β-Si3N4(0001) with 6.0 NH2 and 6.0 NH per nm², band of the bend of NH bonded to two Si (one mode per cell) at the reacting site after the step N-H* + SiMe3Cl → N-SiMe3* + HCl, 1.5 nm² cell
functional: PBEsol
remark: not checked against measurements; the product may have lower forms
infrared intensity (per cell, field normal to the surface): 70 km/mol

Si(001)-(2×1):H surface (termination intact outside the sites involved), band of the rock of GeH3 bonded to Ge (2 modes per cell) at the reacting site after the step GeH4(g) → GeH3* + H* (at the two atoms of one dimer (bare Ge and bare Ge)), computational cell 2.4 nm² in area
functional: PBEsol
remark: not checked against measurements; the product may have lower forms; rough, from few k-points
infrared intensity (per cell, summed over both in-plane directions): 5.4 km/mol

TiN(111), with a full layer of O in the places of the next N, band of the symmetric Ti-O stretch of O bonded to three Ti (mixed with the motion of the slab's own bonds; the 2nd highest in wavenumber of 3 such; 11 modes per cell), 0.9 nm² cell
functional: r2SCAN+rVV10
remark: not checked against measurements; an idealized termination
infrared intensity (per cell, field normal to the surface): 0.0 km/mol

α-cristobalite SiO2(101) with 4.9 single silanols per nm², band of the bend of OH bonded to Hf and Si (mixed with the bend of OH bonded to Si; motion of the slab's own bonds; the higher in wavenumber of 2 such; 2 modes per cell) at the reacting site before the step Hf-O-H* + SiCl4 → Hf-O-SiCl3* + HCl (earlier: HfCl4 binds at O-H and loses Cl as HCl, then H2O replaces the grafted group's Cl with OH, releasing HCl (three times)), 1.6 nm² cell
functional: PBEsol
remark: not checked against measurements
infrared intensity (per cell, field normal to the surface): 230 km/mol

hydroxylated m-ZrO2(-111) with 4.5 bridging OH/nm², band of the bend of OH bonded to two Zr (the lower in wavenumber of 2 such; one mode per cell) at the reacting site before the step O-H* + MoO2Cl2 → O-MoO2Cl* + HCl, computational cell 1.3 nm² in area
functional: r2SCAN+rVV10
remark: not checked against measurements
infrared intensity (per cell, field normal to the surface): 41 km/mol

hydroxylated monoclinic HfO2(-111) with terminal and bridging OH densities of 2.3 and 2.3 nm⁻² respectively, band of the bend of OH bonded to Hf and Zn (the lower in wavenumber of 2 such; one mode per cell) at the reacting site after the step O-H* + ZnEt2 → O-ZnEt* + C2H6, computational cell 1.3 nm² in area
functional: r2SCAN+rVV10
remark: not checked against measurements; the product may have lower forms
infrared intensity (per cell, field normal to the surface): 16 km/mol

germanium (001) (clean, 2x1 reconstruction), band of the scissor of SiH2 bonded to Ge and Si (mixed with the antisymmetric deformation of SiH3 bonded to Si; one mode per cell) at the reacting site after the step Si2H6(g) → Si2H5* + H* (at neighbouring atoms of two dimers in one row (bare Ge and bare Ge)), computational cell 2.6 nm² in area
functional: r2SCAN+rVV10
remark: not checked against measurements; this method's intensities are noisy on Si and Ge, and weak ones by twofold or more; the product may have lower forms
infrared intensity (per cell, field normal to the surface): 2.2 km/mol

hydroxylated hexagonal La2O3(0001) surface with 10.0 OH/nm², band of the bend of OH bonded to three La (mixed with the skeletal bend at OH bonded to three La; antisymmetric La-O stretch of OH bonded to three La; the 6th highest in wavenumber of 6 such; 10 modes per cell), computational cell 1.2 nm² in area
functional: r2SCAN+rVV10
remark: not checked against measurements; one of several forms of this termination; less sure, as it couples to atoms that were held
infrared intensity (per cell, field normal to the surface): 44 km/mol

(NH2 + H)/AlN(10-10) at full coverage (one NH2 atop each surface Al, one H atop each surface N), band of the antisymmetric N-H stretch of weakly hydrogen-bonded NH2 bonded to Al (3 modes per cell) at the reacting site after the step N-H* + HfCl4 → N-HfCl3* + HCl, computational cell 0.9 nm² in area
functional: r2SCAN+rVV10
remark: not checked against measurements; noisy force constants; the product may have lower forms
infrared intensity (per cell, field normal to the surface): 1.0 km/mol

hydroxylated bixbyite In2O3(111), with 3.4 bridging OH per nm², band of the O-H stretch of OH bonded to three In (3 modes per cell), 1.8 nm² cell
functional: PBEsol
remark: not checked against measurements; rough, from few k-points
infrared intensity (per cell, summed over both in-plane directions): 2.9 km/mol

mixed adlayer of H2S, SH and H on sphalerite-structure ZnS(110), formed by adsorbing one molecule per top-layer Zn and dissociating a third of the molecules, band of the S-H stretch of SH2 bonded to Zn (the 3rd highest in wavenumber of 6 such; one mode per cell), computational cell 1.2 nm² in area
functional: PBEsol
remark: not checked against measurements; rough, from few k-points
infrared intensity (per cell, summed over both in-plane directions): 2400 km/mol

hydroxyl-covered (0001) face of alpha-Al2O3 with 15.3 bridged OH groups/nm², band of the skeletal bend at Mo bonded to five F and O (one mode per cell) at the reacting site before the step O-MoF5* + H2O → O-MoF4(OH)* + HF (earlier: MoF6 binds at O-H and loses F as HF), computational cell 1.4 nm² in area
functional: r2SCAN+rVV10
remark: not checked against measurements; less sure, as it couples to atoms that were held
infrared intensity (per cell, field normal to the surface): 14 km/mol